Computed values

AgSbS2 (P21/m, #11) by r²SCAN+rVV10 -> in-plane conduction-band effective mass 0.47 m₀, me* (DOS) 0.70 m₀, effective DOS Nc (T = 300 K) 1.5e+19 per cm³, energy offset of the second conduction band from the first 0.10 eV, mh* 0.75 m₀, in-plane effective mass of holes 0.79 m₀
H5As3O10 (P-1, #2) by r²SCAN+rVV10 -> in-plane conduction-band effective mass 0.54 m₀, me* (DOS) 0.53 m₀, effective DOS Nc (T = 300 K) 9.8e+18 per cm³, energy offset of the second conduction band from the first 2.20 eV, mh* 9.3 m₀, in-plane effective mass of holes 7.3 m₀
As2P (Cm, #8) by r²SCAN+rVV10 -> in-plane conduction-band effective mass 0.34 m₀, me* (DOS) 1.2 m₀, effective DOS Nc (T = 300 K) 3.2e+19 per cm³, energy offset of the second conduction band from the first 0.62 eV, mh* 0.36 m₀, in-plane effective mass of holes 0.45 m₀
RbGeH (P21/m, #11) by r²SCAN+rVV10 -> in-plane conduction-band effective mass 0.16 m₀, me* (DOS) 0.48 m₀, effective DOS Nc (T = 300 K) 8.4e+18 per cm³, energy offset of the second conduction band from the first 1.16 eV, mh* 1.3 m₀, in-plane effective mass of holes 1.5 m₀
BiSe2 (C2/m) by r²SCAN+rVV10 -> in-plane conduction-band effective mass 0.22 m₀, me* (DOS) 0.34 m₀, effective DOS Nc (T = 300 K) 5e+18 per cm³, energy offset of the second conduction band from the first 0.90 eV, mh* 0.48 m₀, in-plane effective mass of holes 0.38 m₀
AgSbSCl2 (Cmcm, #63) by r²SCAN+rVV10 -> in-plane conduction-band effective mass 0.25 m₀, me* (DOS) 0.83 m₀, effective DOS Nc (T = 300 K) 1.9e+19 per cm³, energy offset of the second conduction band from the first 0.78 eV, mh* 1.2 m₀, in-plane effective mass of holes 1.5 m₀
In3SiF7 (Cm, #8) by r²SCAN+rVV10 -> in-plane conduction-band effective mass 0.65 m₀, me* (DOS) 1.3 m₀, effective DOS Nc (T = 300 K) 3.9e+19 per cm³, energy offset of the second conduction band from the first 0.57 eV, mh* 1.1 m₀, in-plane effective mass of holes 1.5 m₀
NpHCl5 (C2/c) by r²SCAN+rVV10 -> in-plane conduction-band effective mass 7.3 m₀, me* (DOS) 11 m₀, effective DOS Nc (T = 300 K) 9.4e+20 per cm³, separation between the lowest conduction band and the next one of the same spin 0.00 eV, separation between the spin-up and spin-down conduction band minima 0.64 eV, mh* 4.7 m₀